rev-vdW-DF2//r²SCAN+rVV10 predicts that the reaction O-H* + SiH(NMe2)3 → O-Si(NMe2)3* + H2 (first ligand exchange) on a-SiO<sub>2</sub> at a surface coverage of 4.1 OH/nm² (1.45 nm² cell) (remark: r2SCAN+rVV10 missed its lab check on barriers; one patch of a glass that a learned potential made) has an activation energy from the adsorbed state of 1.69 eV, a ΔE<sub>TS</sub> (vs. separated reactants) of 0.43 eV and a back-reaction barrier from the surface-bound products of 1.99 eV. RPBE//r²SCAN+rVV10 predicts that the reaction N-H* + Hf(NEtMe)4 → N-Hf(NEtMe)3* + HNEtMe (first ligand exchange) on Si(100)-(2×1), NH<sub>2</sub> + H on every dimer, non-alternating (all NH<sub>2</sub> on the same side of the dimer row) (1.18 nm² cell) (remark: r2SCAN+rVV10 missed its lab check on barriers; crowded by its periodic images) has an activation energy from the adsorbed state of 0.75 eV, an energy of the transition state above the separated reactants of 1.57 eV and a reverse barrier height with respect to the products in their adsorbed state of 0.41 eV.